Simulation summary

* BaClHS (#186): PBEsol ε$_{s}$ 8.4